Calculated properties

* tetragonal BaWO4, substitutional Sc impurity at the Ba site, substitution level 1/8: BEEF-vdW net magnetic moment of the simulation cell (spin only) 1.002 Bohr magnetons, largest single-site spin moment (m_max) 0.393 Bohr magnetons
* Li6UO6 [R-3m]: DFT-HSE06 calculated direct band gap 4.146 eV
* Zr5Si3N [P-31m], neutral missing Zr atom (17-fold site), 54-atom cell, chemical potentials of the pure elements: DFT-HSE06 (remark: doubtful: it includes the strain energy of another functional's geometry) ΔEf 4.8 eV
* WMoPt4, (110) film, about 8 Å thick, with Ti for the outermost Mo: DFT-PBEsol density of states within about 0.2 eV of the Fermi energy 0.883 states/eV per atom
* InGaNAs [Pmc21], (110) facet, 13.2 Å thick: PET-OMAD-S (machine-learned potential) E_surf 0.7 J m-2
* zinc-blende GaSb: DFT-r2SCAN a-axis lattice constant 6.136 Å; vs measured: a = 6.096 Å (zincblende, 298 K)
* Ta5W2 [R-3m]: HISS density of states within about 0.4 eV of the Fermi energy 0.691 states/eV per atom
* Zn6AgTi7O21 [R3], far pair: PBEsol+U net magnetic moment of the simulation cell (spin only) 2 Bohr magnetons, largest single-site spin moment (m_max) 0.639 Bohr magnetons
* TaWN [P4/nmm]: MACE-MPA-0 (machine-learned potential) K0 317 GPa
* MgCd3B8 [P6/mmm]: SevenNet-0 (machine-learned potential) average volume per atom 11 A^3/atom
* MnFe5 [P6/mmm]: DFT-HSE06 ΘD (elastic) 670.3 K
* CaHfO3 [Imma], neutral Ca vacancy, 30-atom cell, from the pure elements: DFT-r2SCAN ΔEf 9.8 eV
* La2InGe2 [P4/mbm], substitutional Pb impurity at the In site, substitution level 1/6: DFT-r2SCAN a-axis lattice constant 7.731 Å, c 4.454 Å, mean distance between the dopant and its 4 nearest neighbours 3.149 Å, lattice volume change on a per-atom basis 0.512 %
* Sc2GeS [R-3m], (10-10) surface, 5.4 Å film: DFT-HSE06 work function 4.0 eV
* Hf3WC4 [C2/m]: DFT-r2SCAN a-axis lattice constant 10.70 Å, lattice parameter b 3.219 Å, c 5.571 Å, D_calc 13.49 g/cm3, average nearest-neighbor distance 2.245 Å, angle β between the conventional lattice vectors a and c 100.1 °
* Sr5Al5Sn [P-6m2], substitutional Pb impurity at the Al site (3-fold site), substitution level 1/20: DFT-HSE06 substitution energy E_sub -0.5 eV
* I [C2]: PBE0 calculated largest gap near EF 2.289 eV, calculated highest occupied to lowest unoccupied eigenvalue gap 2.289 eV; vs measured: I2 (orthorhombic): band gap = 1.3 eV (approximate value)
* RhNbO4 [P2/c], (001) surface, 10.2 Å film: DFT-HSE06 calculated direct band gap 2.320 eV
* Mn2Fe3Al4, (10-10) film, about 14 Å thick (on the ordered crystal's own axes), with In for the outermost Al: optB88-vdW work function 4.3 eV
* Li2Mg2BiAs [P-4m2], substitutional In impurity at the Mg site, substitution level 1/8: vdW-DF3-opt2 (remark: doubtful: it includes the strain energy of another functional's geometry) substitution energy E_sub 1.4 eV
* BaMg2Bi2 [I4/mmm], (101) facet, 17.6 Å thick: PET-OMAD-S (machine-learned potential) E_surf 0.5 J m-2
* Ru4RhAl5 [P4/m]: SevenNet-l3i5 (machine-learned potential) E_form -0.8 eV per atom
* U2MoWN8 [I4/mmm]: DFT-r2SCAN average volume per atom 11 A^3/atom
* CoCu5 [Pm]: PET-OMat-S (machine-learned potential) K0 150 GPa